formula  space group  case  functional  remark  result
Al1 Be1 La3 S7  P63  point defect Mg_La  r²SCAN with HSE06 band edges  -  transition level above valence band (+1/0) 0.65 eV; transition level below conduction band (+1/0) 2.36 eV; transition level above valence band (0/-1) 0.65 eV; transition level below conduction band (0/-1) 2.36 eV
As14 Ba3  P21/c  point defect V_As, atomic position 4e: 0.34, 0.72, 0.72  r²SCAN+rVV10 with HSE06 band edges  further charges may be stable  transition level above valence band (0/-1) 0.87 eV; transition level below conduction band (0/-1) 0.89 eV; transition level above valence band (-1/-3) 1.55 eV; transition level below conduction band (-1/-3) 0.21 eV
cubic AgIn5S8  -  point defect In_S, atomic position 16e: 0.38, 0.38, 0.38  DFT-HSE06  further charges may be stable  transition level above valence band (+3/+2) 0.85 eV; transition level below conduction band (+3/+2) 0.10 eV; transition level above valence band (+2/+1) 0.90 eV; transition level below conduction band (+2/+1) 0.05 eV; transition level above valence band (+1/0) 0.94 eV; transition level below conduction band (+1/0) 0.01 eV
Mg2SiO4 (magnesium orthosilicate)  Cmc21  point defect N_O, crystallographic site 4a located at 0, 0.01, 0.25  DFT-HSE06  -  transition level above valence band (0/-1) 2.35 eV; transition level below conduction band (0/-1) 4.39 eV
ZnO (zinc oxide)  -  nearest-neighbor Ag_Zn–H_i pair  DFT-HSE06  -  transition level above valence band (+1/0) 0.59 eV; transition level below conduction band (+1/0) 1.94 eV
HfO2  Pca21  Sr on Hf's site next to Ta on Hf's site  DFT-r2SCAN  some electrons of Sr_Hf–Ta_Hf(-4) may be the host's own  transition level above valence band (-2/-4) 4.58 eV
CaF2  Fm-3m  Na on Ca's site next to Na on Ca's site  PBE0  -  transition level above valence band (+1/0) 1.06 eV; transition level above valence band (0/-1) 1.71 eV; transition level above valence band (-1/-2) 2.44 eV
Bi1 Sc1 Te3  R3m  point defect Mg_Sc  DFT-HSE06  -  transition level above valence band (0/-1) 0.00 eV; transition level below conduction band (0/-1) 1.29 eV